DFT results

| compound | case | method | remark | C44 [GPa] | C55 [GPa] | C66 [GPa] |
|---|---|---|---|---|---|---|
| polar orthorhombic (Pca21) HfO2 with Ba on 3.12% of the cation sites and compensating vacancies on 1.56% of the O sites | (111) film at +3% biaxial strain, one quasi-random Hf31BaO63 cell, single domain, axis 1 the long one and 3 along the polarization as counted from fluorite | PBEsol | not checked against measurements | 71 | 38 | 85 |
| HfO$_{2}$:Al (Pca2₁, 6.25% cation-site substitution, 1.56% of O sites vacant for charge balance) | film orientation (001), biaxial strain -1%, alloy model: one Hf$_{30}$Al$_{2}$O$_{63}$ SQS, domain state: single, tensor axes: 1 = long axis, 3 = P direction from the fluorite reference | PBEsol | not checked against measurements | 72 | 71 | 113 |